Calculated properties

Crystal	Symmetry	System	Functional	Remark	Result
monoclinic hafnium oxide	#14	vacant O site complexed with a vacant O site, charge -1, spin 1/2, on the O site with 4 Hf at a mean 2.20 Å and the O site with 4 Hf at a mean 2.20 Å, about Ci symmetry, nucleus: Hf with 5 O at 2.05 to 2.25 Å, with the most spin, mean of 2 alike	PBEsol on HSE06 geometries	-	site spin magnetisation (Voronoi-cell integration) 0.245 electrons
alpha-Al2O3	R-3c	N on O's site next to a vacancy of O, in its lowest form at each charge	DFT (r2SCAN)	not checked against measurements	relaxation volume in charge state 0 2.6 Å^3
amorphous In-Ga-Zn oxide (In:Ga:Zn = 3:1:2)	-	O atom (bonded to 1 In, 2 Ga and 1 Zn; 2.94 Å from the defect) at an O vacancy holding one H (charge -1; as H on metal; the missing O was bonded to 2 In, 1 Ga and 1 Zn; nearest metals Zn at 1.9 Å, Ga at 2.0 Å, In at 2.1 Å, In at 2.4 Å and Ga at 3.4 Å)	LAK on r2SCAN geometries	such values missed their lab check; a learned potential made the glass; it may ionize in a larger cell; metals trap two of the electrons, and in HSE06 such forms are almost never as stable as charge +1	¹⁷O quadrupolar coupling constant C_Q 2.49 MHz
clean Mo(110)	-	reaction C4H10N* → C4H8 + NH2* at a full inhibitor layer of butylamine (bound by BuNH2 → C4H10N* + ½ H2; 5.9 per nm²), 1.54 nm² cell	optB88-vdW//r2SCAN+rVV10	r2SCAN+rVV10 missed its lab check on layers' densities and losses	energy of reaction to the adsorbed products 1.04 eV; energy change of reaction, with the gaseous product released from the surface 1.62 eV; reaction energy for desorption of the gaseous product 0.58 eV
O-vacancy defect near the Hf0.5Zr0.5O2(100) (orthorhombic)/SiO2 (amorphous) interface	-	3.0 Å into the orthorhombic Hf0.5Zr0.5O2 from interface 1, at a site bonded to 2 Hf + 2 Zr	hybrid DFT (HSE06)	one site in one model; this method missed its lab check; includes rebonding	vertical level above valence band of orthorhombic Hf0.5Zr0.5O2 (charge -1 to 0) 4.08 eV; relaxation energy after the vertical transition from charge -1 to 0 1.01 eV; mass-weighted distortion ΔQ (0/-1) 5.1 amu^½ Å
amorphous Si3N4 with 4.3 NH2 and 4.3 NH per nm²	-	HfCl4 adsorbed on a full inhibitor layer of benzenethiol (bound by PhSH + NH2* → C6H5S* + NH3; 3.4 per nm²), less one molecule per cell,, 1.16 nm² cell, gas at 10 Pa	transition-state theory on ωB97M-V//r2SCAN+rVV10	not checked against measurements; one patch of a glass that a learned potential made; the slab has a lower form; with estimated vibrations	log10 of the equilibrium fractional coverage of the molecular (non-dissociated) precursor state at 250 °C, ignoring its reactions -0.4
gas-phase ion-pair formation e⁻ + CH2C≡CH → C2H⁻ + CH2⁺ + e⁻	-	parent molecule: propargyl radical	PBE0-D3(BJ)//ωB97X-D3(BJ)	not checked against measurements	thermochemical threshold at 0 K 13.99 eV
Si(110) with adsorbed H covering the rest of the surface	-	band of the Si-H stretch of SiH bonded to Ge (one mode per cell) at the reacting site after the step SiH3* → SiH* + H2(g) (at two bonded surface atoms (Ge-SiH3 and Ge-H)), 1.3 nm² cell	rev-vdW-DF2	not checked against measurements; the product may have lower forms	IR intensity per cell with the field normal to the surface 6.7 km/mol
fcc cesium	-	r2SCAN structure	PBEsol + Boltzmann transport with a constant mean free path	the same calculation in r2SCAN missed its lab check	Hall carrier density at 295 K from the absolute value of the average Hall coefficient 1.01 ×10²² cm⁻³; Hall mobility μ_H at 295 K per nanometer of mean free path 1.94 cm2/V·s
rhodium silicide (010) surface	#62	axes: 5.6 × 3.1 × 6.4 Å	r2SCAN+rVV10//rev-vdW-DF2	not checked against measurements	surface formation energy 2.19 J/m²
amorphous SnO2	-	reaction Sn-O + HF → Sn-F + H-O of one molecule with one Sn-O bond, at one 2.25 Å bond picked as typical, with the attacked Sn bonded to 6 O, and the leaving O to 3 Sn at angles of 106° and 118° to the bond	PBE0-D3(BJ) on r2SCAN+rVV10 geometries	a learned potential made the glass	theoretical E_g(Γ) before the molecule arrives 3.08 eV
cation–anion codoped Pca2₁ Hf0.5Zr0.5O2 (Sc on 6.25% of cation sites, F on 3.12% of anion sites)	-	stress-free, one quasi-random Hf15Zr15Sc2O62F2 cell, single domain, axis 1 the long one and 3 along the polarization as counted from fluorite	r2SCAN+rVV10	not checked against measurements	piezoelectric modulus d33 -2.1 pm/V; piezoelectric modulus d31 -2.4 pm/V; piezoelectric modulus d32 -2.4 pm/V; piezoelectric modulus d15 -2.8 pm/V; piezoelectric modulus d24 6.8 pm/V; thin-film piezoelectric coefficient d33,f along c, substrate-clamped -3.60 pm/V